tetragonal BaRhIrAl2 in I-4m2
functional: r²SCAN
density of states within about 0.2 eV of the Fermi level: 0.244 states/eV per atom
Drude plasma energy (mean over directions): 2.236 eV
Drude plasma energy (in the basal plane): 2.229 eV
resistivity times mean free path, ρλ (mean over directions): 54.35 10⁻¹⁶ Ω m²
resistivity times mean free path, ρλ (in the basal plane): 60.83 10⁻¹⁶ Ω m²

hexagonal tantalum diboride, -3% uniaxial strain along [11-20], other dimensions held
functional: HSE06
density of states within about 0.2 eV of the Fermi level: 0.272 states/eV per atom
mean Fermi velocity: 10.59 10⁵ m/s
energy relative to the unstrained cell: 17.83 meV/atom
uniaxial stress, positive in tension: -22.14 GPa

rhombohedral Y4Te3 in R-3m
functional: PBEsol
density of states within about 0.2 eV of the Fermi level: 0.626 states/eV per atom
shear modulus (Hill average): 28.44 GPa
Young's modulus (Hill average): 73.66 GPa
elastic constant C11: 97.05 GPa
elastic constant C12: 26.54 GPa
elastic constant C13: 51.40 GPa

tetragonal AlRuAs in P4/nmm, on the lattice of MgRuAs
functional: r2SCAN+SOC
density of states within about 0.2 eV of the Fermi level: 0.233 states/eV per atom

cubic MgHg3O4 in P-43m
functional: r²SCAN
density of states within about 0.2 eV of the Fermi level: 0.197 states/eV per atom

TiCu2 in P6/mmm
functional: rSCAN
density of states within about 0.2 eV of the Fermi level: 0.668 states/eV per atom
mean Fermi velocity: 4.279 10⁵ m/s

tetragonal MgTi2Sn in P4/mmm
functional: r²SCAN
density of states within about 0.2 eV of the Fermi level: 0.901 states/eV per atom
mean Fermi velocity: 3.287 10⁵ m/s
shear modulus (Hill average): 58.28 GPa
Young's modulus (Hill average): 145.7 GPa
elastic constant C11: 143.0 GPa
elastic constant C12: 73.04 GPa

rhombohedral TiNb2C2 in R-3m
functional: BEEF-vdW
density of states within about 0.2 eV of the Fermi level: 0.292 states/eV per atom

hexagonal vanadium(II) selenide (VSe) in P-6m2
functional: BEEF-vdW
density of states within about 0.2 eV of the Fermi level: 0.956 states/eV per atom
mean Fermi velocity: 2.791 10⁵ m/s

cubic MnIrTe in F-43m
functional: LDA
density of states within about 0.2 eV of the Fermi level: 0.435 states/eV per atom
mean Fermi velocity: 4.609 10⁵ m/s
spin polarisation near the Fermi level: 93.62 %
largest spin moment on one atom: 3.533 μB

Ga5N2AsSb2 in R3m
functional: HISS
density of states within about 0.2 eV of the Fermi level: 0.102 states/eV per atom

tetragonal Ti2VCu in P4_2/mmc, on the lattice of Ti2VAu
functional: PBEsol
density of states within about 0.2 eV of the Fermi level: 0.980 states/eV per atom